| Crystal | Symmetry | System | Method | Result |
|---|---|---|---|---|
| Hf2TiN2 | C2/m | (001) slab, 11.3 Å thick | r2SCAN | surface energy 2.46 J/m2 |
| Rb4O8I3Cl | Imm2 | - | PBEsol | computed band gap 0.33 eV |